Hg6S2TeSe3 (P1); PET-MAD-S 1.6 (machine-learned potential); transverse sound velocity v_t of the polycrystalline aggregate: 1.295 km/s; Debye temperature derived from elastic moduli: 140.9 K
In2PbBr2I2 (C2/m), +1.6% biaxial strain in the (100) plane; r²SCAN; lattice parameter a: 15.93 angstrom; cell length b: 4.542 angstrom; lattice parameter c: 8.353 angstrom; mass density: 5.086 g cm⁻³; average nearest-neighbor distance ⟨d_NN⟩: 3.183 angstrom; min. Pb–1NN distance: 3.069 angstrom
Fr2AgGaF6 (Fm-3m), under biaxial strain of +1.5% in the (111) plane; PET-MAD-S 1.6 (machine-learned potential) (remark: without LO-TO splitting); ω_max(Γ): 463 1/cm
Sc2GaN3 (P-3m1), under biaxial strain of -0.5% in the (0001) plane; GGA-PBEsol; calculated smallest direct gap: 1.906 eV
Au7Sn (Fm-3m); HSE; lowest optical phonon frequency at Γ (imaginary shown as negative): 35.01 1/cm
TiZr2Zn3 (P4/mmm); HSE; cell volume per atom: 17.4 Å3/atom
NiTe (Cmcm); HSE; electronic DOS in a window of about ±0.2 eV centered on the Fermi energy: 0.407 states/eV per atom; average band velocity magnitude at E_F: 5.908 10⁵ m/s
YAuAgAl (F-43m); optB86b-vdW; electronic DOS in a window of about ±0.2 eV centered on the Fermi energy: 0.392 states/eV per atom; average band velocity magnitude at E_F: 6.865 10⁵ m/s
In2Ga2AsSb3 (Pmm2), -1% biaxial strain in the (100) plane; TPSS; calculated band gap: 0.00 eV
Zr2MoAu (Fm-3m); DFT-LDA; electronic DOS in a window of about ±0.2 eV centered on the Fermi energy: 0.764 states/eV per atom; average band velocity magnitude at E_F: 4.354 10⁵ m/s; Hill-averaged shear modulus G_H: 51.63 GPa; Young's modulus (Voigt–Reuss–Hill average): 140.9 GPa; C11: 218.2 GPa; C12: 150.1 GPa
ordered Mg0.5Cd0.5O (R3m); HSE (remark: doubtful); directionally averaged hole effective mass (harmonic mean): 0.952 m_e
Cu2CdSnS2Te2 (Fmm2), at 1 GPa; r²SCAN; lattice parameter a: 8.306 angstrom; cell length b: 8.331 angstrom; lattice parameter c: 11.58 angstrom; mass density: 5.616 g cm⁻³; average nearest-neighbor distance ⟨d_NN⟩: 2.436 angstrom; min. Sn–1NN distance: 2.485 angstrom